Computed values

We ran DFT-r2SCAN on V_Cl[0] (site 1 of 2) in RuCl₂Br (No. 9) (32-atom cell, from the pure elements) (remark: doubtful: it includes the strain energy of another functional's geometry) and found that its E_form is 2.6 eV.

When the (001) surface of InSnI3 (C2/m) (11.6 Å film) is calculated with DFT-PBEsol, the computed smallest direct gap is 1.469 eV.